First-principles data

1. cubic MoAl (Fd-3m, #227): r²SCAN V/N 15 Å3/atom
2. monoclinic Al5GaTe6 (Cm, #8): r²SCAN+rVV10 V/N 31 Å3/atom
3. monoclinic Mo2Mn2CrFe (C2/m, #12): r²SCAN V/N 12 Å3/atom
4. hexagonal Na3Sr3Sb2Bi (P-62m, #189): r²SCAN+D4 V/N 32 Å3/atom
5. triclinic Tl4ZrTe4 (P-1, #2): GGA-PBEsol V/N 32 Å3/atom
6. monoclinic SrYF5 (C2/m, #12): PET-MAD-S 1.6 (machine-learned potential) V/N 20 Å3/atom
7. hexagonal YPdZn (P-62m, #189): r²SCAN V/N 20 Å3/atom
8. Sc2PdAu (P4/mmm): MACE-MPA-0 (machine-learned potential) V/N 19 Å3/atom
9. orthorhombic AgCu2PS4 (Pmn2_1, #31): GGA-PBEsol V/N 18 Å3/atom
10. monoclinic HfSeTe (P2/m, #10): r²SCAN+D3(BJ) V/N 28 Å3/atom
11. Cd3Hg2S5 (Imm2): GGA-PBEsol V/N 25 Å3/atom
12. Zr4Te3Se (Pm): HSE V/N 23 Å3/atom